antimony telluride in R-3m, #166, (0001) in-plane biaxial strain of +3%, no out-of-plane cell relaxation; LDA; lowest q = 0 optical phonon frequency ν_opt (minus sign if imaginary) 47.73 cm-1
Li2TaAsO6 in R3, #146; PET-OMat-S (machine-learned potential); atomic volume 9.8 Å³ per atom
MoReS3Se in P3m1, #156, -3% [1-100] uniaxial strain; PBE+D3(BJ); lattice constant a 3.070 angstrom; unit-cell edge length c 12.47 angstrom; ρ_calc 7.343 g/cc; avg. NN distance r_NN 2.401 angstrom; shortest Re–neighbor distance in the first coordination shell 2.351 angstrom; maximum distance from Re to its first-shell neighbors 2.595 angstrom
MoSeTe in P-6m2, #187; rev-vdW-DF2; bulk modulus B 45 GPa
zinc-blende SnC in F-43m, -0.8% uniaxial strain along [110]; BLYP; calculated band-gap energy 0.26 eV
Sr2HfGeO6 in Fm-3m, #225; r2SCAN+D3(BJ)-ATM; atomic volume 12.2 Å³ per atom
K2TaNbO6 in R3m, #160, (0001)-plane biaxial strain: -1.5%; rev-vdW-DF2; strain energy 6.322 meV per atom; average in-plane normal stress (+ tensile, − compressive) -5.024 GPa
molybdenum diboride in P6_3/mmc, #194; MACE-MPA-0 (machine-learned potential); lowest q = 0 optical phonon frequency ν_opt (minus sign if imaginary) 123.9 cm-1